First-principles data

SiBr2CH3(ads) → SiBrCH3(ads) + Br(ads) on TiSi(210) (Si termination, b < c < a setting) by rev-vdW-DF2 -> Si-Br distance in the transition state (breaking bond) 2.99 Å, magnitude of the transition state's imaginary frequency (rigid slab) 94 cm-1, net Bader charge on the adsorbate in the transition state -0.77 e, zero-point correction to the forward barrier -0.01 eV
Hf(OiPr)4 adsorbed on amorphous SiO2 with 2.1 OSiMe3 and 2.1 OH per nm², coverage 0.69 per nm², intact by rev-vdW-DF2//r2SCAN+rVV10 (remark: not checked against measurements; one small patch, and a learned potential made the glass; counts from the monomer, though the vapour can be largely dimers; the surface is metastable, as it has a lower form; at best metastable, as a reacted form is lower in r2SCAN+rVV10) -> adsorption energy (negative if bound) -0.74 eV
monoclinic HfO2 in P21/c, As on Hf's site, charge -1, no free-carrier scattering, 1e20 defects/cm³, 300 K, relaxation-time approximation by PBEsol (partly with r2SCAN force constants) + T-matrix and Boltzmann transport (remark: the same calculation in r2SCAN missed its lab check on dopants that give free carriers; the defect's scattering is probably a little low; the host's anharmonic force constants fit less well than usual) -> phonon frequency (below which 50% of the heat is carried) 2.2 THz, phonon mean free path (below which 50% of the heat is carried) 42 nm
SiN(CH3)2* + H* → HN(CH3)2* + Si* on an Ni/Si-terminated NiSi(111) slab by harmonic transition-state theory on RPBE//rev-vdW-DF2 (remark: the saddle is only one stage's, and another may be higher; a much lower path may exist; DFT didn't follow the whole path) -> log10 of the forward rate constant in s⁻¹ (200 °C, per site at unit coverages) -4.3, log10 of the forward rate constant in s⁻¹ (300 °C, per site at unit coverages) -1.1, log10 of the forward rate constant in s⁻¹ (400 °C, per site at unit coverages) 1.2, log10 of the backward rate constant in s⁻¹ (300 °C, per site at unit coverages) -1.8
Si, C_Si–Zn_Si center, spin magnetic moments of 2 and 1 μB in charge states 0 and -1, respectively by HISS (remark: the spin is unsure; such values missed their lab check) -> relaxation energy (charge 0, from the geometry of charge -1) 0.19 eV, Huang Rhys factor (charge 0, from the geometry of charge -1) 7.9, effective phonon energy (charge 0, along the 0/-1 configuration coordinate) 24 meV, relaxation energy (charge -1, from the geometry of charge 0) 0.21 eV, Huang Rhys factor (charge -1, from the geometry of charge 0) 7.8, effective phonon energy (charge -1, along the 0/-1 configuration coordinate) 27 meV
Ga_Ni substitutional defect in the first atomic layer of the Ni-terminated δ-Ni2Si(100) surface, unit cell with b < a < c by BEEF-vdW on rescaled rev-vdW-DF2 geometries (remark: the same calculation in rev-vdW-DF2 missed its lab check on pure metals) -> segregation energy (from the like site 4.4 Å deep, negative if this site is favored) -1.71 eV
PtPb2 in I4/mcm, r2SCAN structure by DFT-PBEsol -> product ρλ of resistivity and mean free path (constant mean free path, along a) 11.9 ×10⁻¹⁶ Ω m², product ρλ of resistivity and mean free path (constant mean free path, along c) 19.4 ×10⁻¹⁶ Ω m², product ρλ of resistivity and mean free path (constant mean free path, from the conductivity's mean over directions) 13.7 ×10⁻¹⁶ Ω m²
interstitial oxygen in amorphous InGaZnO4, at a site where it rests at charge 0 as a peroxide ion, with O bonded to Ga at 1.95 Å, In at 2.29 Å, and O bonded to Ga at 1.90 Å, Zn at 1.97 Å, Fermi level at the conduction band minimum, against ½O2 by HISS (remark: a learned potential made the glass; not checked against measurements, and a related check on crystals missed; a single hole may be bound too weakly; one site in one model) -> formation energy (charge -1) 0.15 eV